{"compound": "Ru(0001) surface with a (2×2) quarter-monolayer oxygen overlayer at hcp sites and 15.9 subsequently adsorbed fluorine atoms per nm²", "system": "surface unit cell of 1.01 nm²", "method": "r²SCAN+rVV10", "remark": "a rebuilt layer, which a real surface needn't reach; this method missed its lab check on level shifts", "Φ(modified) − Φ(unmodified) [eV]": 2.67}